Computed values

the reaction Me-amd* + CH3OH* → HMe-amd* + CH3O* on Ru(0001), HMe-amd: N,N'-dimethylacetamidine, Me-amd: N,N'-dimethylacetamidinate / harmonic transition-state theory on rev-vdW-DF2 (remark: this method missed its lab check on barriers) / log10 of the forward rate constant in s⁻¹ (200 °C, per site at unit coverages): 11.2 / log10 of the forward rate constant in s⁻¹ (300 °C, per site at unit coverages): 11.2 / log10 of the forward rate constant in s⁻¹ (400 °C, per site at unit coverages): 11.1 / log10 of the backward rate constant in s⁻¹ (300 °C, per site at unit coverages): 10.3